[r²SCAN] InGaZnO4 in a low-density amorphous state at 5.53 g/cm³, Ga atom (bonded to 4 O; 2.65 Å from the defect) at interstitial H (charge +1; as a hydroxyl; nearest metals Zn at 2.5 Å, Ga at 2.5 Å, Zn at 2.5 Å, Ga at 2.7 Å and Zn at 3.0 Å) (remark: not checked against measurements; a learned potential made the glass; without the cell's charged background, about 0.2 eV higher per unit of positive charge; with the core hole its sign may differ): ΔEB(Ga 1s, initial state) with respect to the pristine-film Ga average = 0.36 eV, initial-state contribution to the Ga 1s binding energy shift, referenced to the same atom with no defect present = 0.26 eV
[r²SCAN] glassy Ga2O3, Ga atom (bonded to 5 O; 3.44 Å from the defect) at interstitial H (charge +1; as a hydroxyl; nearest metals Ga at 2.5 Å, Ga at 2.6 Å, Ga at 2.6 Å, Ga at 3.2 Å and Ga at 3.3 Å) (remark: not checked against measurements; a learned potential made the glass; without the cell's charged background, about 0.2 eV higher per unit of positive charge; with the core hole its sign may differ): ΔEB(Ga 1s, initial state) with respect to the pristine-film Ga average = -0.08 eV, initial-state contribution to the Ga 1s binding energy shift, referenced to the same atom with no defect present = 0.10 eV